With hybrid DFT (HSE06), we obtain for S4 Sr1 Y2 (space group P2/m) an energy of formation of -2.33 eV/atom. Calculations on N1 O1 Y8 (space group P-1) (2 + 2 superlattice) with DFT (r2SCAN) yield a density of 4.168 g/cm³, a mean distance to the nearest neighbour of 2.190 Å, a lattice constant a of 5.362 Å, a lattice constant b of 6.431 Å, a lattice constant c of 18.95 Å and a mean distance from O to its 4 nearest neighbours of 2.195 Å. Calculations on Au2In3 (space group P-3m1) with LDA (VWN) yield a density of states within about 0.4 eV of the Fermi level of 0.376 states/eV per atom. Calculations on Ca1 Cs1 Mg1 Rb1 Sb2 (space group Pm) (2 + 2 superlattice) with hybrid DFT (HSE06) yield a volume of 38.9 Å³/atom. Calculations on YSiGe (space group I-4m2) (1 + 1 superlattice) with PET-OMat-S (machine-learned potential) yield a volume of 20.7 Å³/atom. With PET-OMat-S+D3(BJ) (machine-learned potential), we obtain for TiBrClI2 (space group Cmmm) (1 + 1 superlattice) a bulk modulus of 16 GPa. With r2SCAN+D3(BJ), we obtain for O3 Sr2 V1 (space group P-3m1) (remark: not the ground state; doubtful: it includes the strain energy of another functional's geometry) an energy of formation of -2.67 eV/atom. Calculations on Hf1 O1 Ti1 (space group P2/c) (2 + 2 superlattice) with DFT (r2SCAN) yield a volume of 13.7 Å³/atom.